First-principles data

Task: estimate the r2SCAN+U result for Ti2WO6 in P-1.
Answer: mass per unit volume 5.74 g/cm3 and energy relative to competing phases 54 meV atom⁻¹

Task: estimate the r²SCAN result for SrTiO in Pmma.
Answer: site magnetic moment (max.) 0.73 μ_B, magnetisation μ0M 0.02 T and absolute DOS spin polarization at EF 12 %

Q: What does r²SCAN give for KSrSb in F-43m?
A: The formation energy per atom is -0.92 eV/atom.

Task: estimate the r²SCAN result for Gd3In5S12 in P3m1.
Answer: bulk modulus B0 33 GPa

Task: estimate the r²SCAN result for AgNbO3 in R-3.
Answer: bulk modulus B0 108 GPa

Q: What does r²SCAN give for LiPtSn in P63/mmc?
A: The mass per unit volume is 10.21 g/cm3, the energy relative to competing phases is -11 meV atom⁻¹, the cohesive energy Ec is 4.15 eV/atom and the Fermi-level density of states is 0.30 per eV per atom.

Task: estimate the r²SCAN result for Ba2ZnSe3 in P4/nmm (treated as non-magnetic).
Answer: mass per unit volume 5.16 g/cm3, cohesive energy Ec 3.98 eV/atom and Fermi-level density of states 0.083 per eV per atom

Q: What does PBEsol+DMFT at 600 K give for ZnCr2O2(PO4)2 in P21/c (double counting: following, kelvin: 600)?
A: The magnetic-ion contribution to the states at the poorer edge of that gap is 0.00 %.

Task: estimate the r²SCAN result for Ni4Co4RhS8 in F-43m.
Answer: formation energy per atom -0.49 eV/atom

Q: What does HSE give for TiGeMoO6 in P-1?
A: The V/N is 10.1 A^3/atom.

Task: estimate the r2SCAN+rVV10 result for P2S5 (phosphorus pentasulfide) in C2.
Answer: bulk modulus B0 18 GPa

Task: estimate the G0W0 from HSE06 with spin-orbit coupling result for BiSnTe in P-3m1 (start: HSE06).
Answer: G0W0 class margin 0.39 eV, signed inversion gap at the G0W0 level (negative when bands are inverted) -1.12 eV and lasting inversion energy E_inv at the G_0W_0 level -0.39 eV

Task: estimate the r²SCAN result for La3Sc2AlO9 in P21/c.
Answer: net spin moment 0.00 μ_B/atom

Q: What does r²SCAN give for VGaSi2 in P42/mnm?
A: The net spin moment is 0.00 μ_B/atom.

Q: What does r2SCAN+U give for LiMnTiO4 in P3121?
A: The V/N is 10.6 A^3/atom.

Q: What does r²SCAN give for La2TiN3 in Immm?
A: The net spin moment is 0.00 μ_B/atom.

Q: What does GGA-PBEsol give for Mg4Ti3VN8 in R-3m?
A: The mass per unit volume is 4.41 g/cm3, the energy relative to competing phases is 16 meV atom⁻¹ and the Fermi-level density of states is 0.21 per eV per atom.

Q: What does r2SCAN+rVV10 give for BiMnRhSe4 in R3m?
A: The mass per unit volume is 7.27 g/cm3, the energy relative to competing phases is 112 meV atom⁻¹ and the cohesive energy Ec is 3.74 eV/atom.

Q: What does r²SCAN give for Co3WN5 in P-1?
A: The formation energy per atom is 0.01 eV/atom.

Task: estimate the r²SCAN result for ZrNiAg2 in Pmmn.
Answer: mass per unit volume 8.91 g/cm3, cohesive energy Ec 4.23 eV/atom and Fermi-level density of states 0.433 per eV per atom

Q: What does r2SCAN+rVV10 give for MgZrTe3 in R-3?
A: The V/N is 30.0 A^3/atom.

Task: estimate the GGA-PBEsol result for TaPtAs(301) surface in Pnma.
Answer: work function Φ 4.76 eV

Q: What does r²SCAN give for Sr5CoP4 in Cmmm?
A: The formation energy per atom is -1.02 eV/atom.

Q: What does r2SCAN+rVV10 give for SnIr2O6 in Pmn21?
A: The mass per unit volume is 10.04 g/cm3, the energy relative to competing phases is 17 meV atom⁻¹, the cohesive energy Ec is 5.26 eV/atom and the Fermi-level density of states is 0.31 per eV per atom.

Task: estimate the r²SCAN result for Ba2SrSeO6 in Fm-3m.
Answer: computed bandgap energy 3.40 eV

Q: What does r²SCAN give for ZnPt3O4(010) surface in Cmmm?
A: The surface energy γ is 1.43 J/m².

Task: estimate the r²SCAN result for CaMnHf2Se6 in I41/amd.
Answer: formation energy per atom -1.52 eV/atom

Q: What does r2SCAN+rVV10 give for Sn2NbTe6 in Pc?
A: The V/N is 31.0 A^3/atom.

Q: What does r²SCAN give for Hf2FeAs2 in P63/mmc?
A: The formation energy per atom is -0.75 eV/atom.

Q: What does HSE give for Fe(SCN)2 (iron(II) thiocyanate) in C2/m?
A: The computed bandgap energy is 3.26 eV.

Q: What does r²SCAN give for PtTiO4 in P21/c (treated as non-magnetic)?
A: The V/N is 10.6 A^3/atom.

Task: estimate the r²SCAN result for Ni9Ge(0001) surface in R-3m.
Answer: work function Φ 4.90 eV